trigonal magnesium telluride (P-3m1), (01-14) surface plane | r2SCAN+rVV10 | IP 3.97 eV
monoclinic IrAl2O6 (C2) | DFT (r2SCAN) | theoretical density 6.69 g/cm3 | cohesive energy Ec 5.55 eV/atom
Tl2In2Se3 (P21/c) | a learned potential, at 300 K with vibrations, on a structure that the potential relaxed and DFT didn't | volume at 300 K from a machine-learned potential including vibrational effects 29.40 Å³ per atom
monoclinic Fe3Zn23BiO30 (Cm) | r2SCAN+U | net magnetic moment μ 0.00 Bohr magnetons per atom
trigonal Y5N4 (P-3m1) | DFT (r2SCAN) (remark: the magnetic order is undecided) | net magnetic moment μ 0.03 Bohr magnetons per atom
tetragonal trimagnesium diphosphide (P42/nmc) | r2SCAN+rVV10 | net magnetic moment μ 0.00 Bohr magnetons per atom
monoclinic PtMn2SrTe6 (C2/m) | DFT (r2SCAN) | average volume per atom 30.1 Å³ per atom
rhombohedral AlRh5V2Mg2 (R-3m) | DFT (r2SCAN) | incompressibility 181 GPa